DFT results

Within transition-state theory on r2SCAN+rVV10 with PBEsol's prefactor, an isolated Mo adatom at a close-packed step edge of Rh(100) (remark: this method missed its lab check on barriers; the program warned about an electronic state; the slab's magnetism may be an artefact) is found to have a rate constant k(25 °C) per path for terrace hops of 1.1e-10 s⁻¹, a rate constant k(100 °C) per path for terrace hops of 3.6e-06 s⁻¹, a rate constant k(250 °C) per path for terrace hops of 0.48 s⁻¹ and a rate constant k(400 °C) per path for terrace hops of 330 s⁻¹.

Within transition-state theory on RPBE with r2SCAN+rVV10's prefactor, a lone copper adatom at a B step on Cu(111) whose edge has tin in every second site (remark: the same calculation in r2SCAN+rVV10 missed its lab check on barriers; the adatom is metastable, as it's lower once it enters or rearranges the surface; the added element's arrangement is assumed) is found to have a rate constant k(25 °C) per path for terrace hops of 9.4e+10 s⁻¹.

an isolated Ru adatom at a close-packed step edge of Mo(110) was studied in transition-state theory on PBEsol with r2SCAN+rVV10's prefactor (remark: the same calculation in r2SCAN+rVV10 missed its lab check on barriers), where its rate constant k(25 °C) per path for terrace hops equals 0.060 s⁻¹, its rate constant k(100 °C) per path for terrace hops equals 31 s⁻¹, its rate constant k(250 °C) per path for terrace hops equals 39000 s⁻¹ and its rate constant k(400 °C) per path for terrace hops equals 2.1e+06 s⁻¹.

a single Ru adatom at an A step (with a square microfacet), with Ge in every third site of its edge, of Ru(0001) was studied in transition-state theory on r2SCAN+rVV10 with PBEsol's prefactor (remark: this method missed its lab check on barriers; the program warned about an electronic state; functionals disagree on its spin; the slab's magnetism may be an artefact; the added element's arrangement is assumed), where its rate constant k(25 °C) per path for terrace hops equals 36000 s⁻¹, its rate constant k(100 °C) per path for terrace hops equals 1.4e+06 s⁻¹, its rate constant k(250 °C) per path for terrace hops equals 9.5e+07 s⁻¹ and its rate constant k(400 °C) per path for terrace hops equals 9.8e+08 s⁻¹.

an isolated Al adatom at the A step of stepped Pt(111) (square microfacet) was studied in transition-state theory on r2SCAN+rVV10 with PBEsol's prefactor (remark: this method missed its lab check on barriers; the slab's magnetism may be an artefact), where its rate constant k(25 °C) per path for terrace hops equals 2e+08 s⁻¹, its rate constant k(100 °C) per path for terrace hops equals 1.5e+09 s⁻¹, its rate constant k(250 °C) per path for terrace hops equals 1.5e+10 s⁻¹ and its rate constant k(400 °C) per path for terrace hops equals 5.3e+10 s⁻¹.

an isolated gold adatom at an A step on Au(111) was studied in transition-state theory on PBEsol with r2SCAN+rVV10's prefactor (remark: the same calculation in r2SCAN+rVV10 missed its lab check on barriers; only a scale, as the barrier is under 3 kT), where its rate constant k(400 °C) per path for terrace hops equals 1.1e+11 s⁻¹.

one adsorbed copper atom at a step with a triangular microfacet (B type) on the (111) surface of aluminum was studied in transition-state theory on RPBE with r2SCAN+rVV10's prefactor (remark: the same calculation in r2SCAN+rVV10 missed its lab check on barriers; only a scale, as the barrier is under 3 kT), where its rate constant k(25 °C) per path for terrace hops equals 5.1e+11 s⁻¹, its rate constant k(100 °C) per path for terrace hops equals 7.2e+11 s⁻¹, its rate constant k(250 °C) per path for terrace hops equals 1.1e+12 s⁻¹ and its rate constant k(400 °C) per path for terrace hops equals 1.3e+12 s⁻¹.

Within transition-state theory on RPBE with r2SCAN+rVV10's prefactor, a lone iridium adatom at a B step on Ir(111) whose edge has silicon in every second site (remark: the same calculation in r2SCAN+rVV10 missed its lab check on barriers; the adatom is metastable, as it's lower once it enters or rearranges the surface; the added element's arrangement is assumed) is found to have a rate constant k(25 °C) per path for terrace hops of 820000 s⁻¹, a rate constant k(100 °C) per path for terrace hops of 1.7e+07 s⁻¹, a rate constant k(250 °C) per path for terrace hops of 5.3e+08 s⁻¹ and a rate constant k(400 °C) per path for terrace hops of 3.6e+09 s⁻¹.

an isolated Ag adatom at the A step of stepped Co(0001) (square microfacet) was studied in transition-state theory on r2SCAN+rVV10 with RPBE's prefactor (remark: this method missed its lab check on barriers; only a scale, as the barrier is under 3 kT), where its rate constant k(25 °C) per path for terrace hops equals 1.2e+11 s⁻¹, its rate constant k(100 °C) per path for terrace hops equals 1.7e+11 s⁻¹, its rate constant k(250 °C) per path for terrace hops equals 2.7e+11 s⁻¹ and its rate constant k(400 °C) per path for terrace hops equals 3.4e+11 s⁻¹.

Within transition-state theory on RPBE, one adsorbed ruthenium atom at a step with a triangular microfacet (B type) on the (111) surface of nickel (remark: the same calculation in r2SCAN+rVV10 missed its lab check on barriers; the adatom is metastable, as it's lower once it enters or rearranges the surface; only a scale, as the barrier is under 3 kT) is found to have a rate constant k(100 °C) per path for terrace hops of 1.6e+11 s⁻¹, a rate constant k(250 °C) per path for terrace hops of 3.3e+11 s⁻¹ and a rate constant k(400 °C) per path for terrace hops of 5e+11 s⁻¹.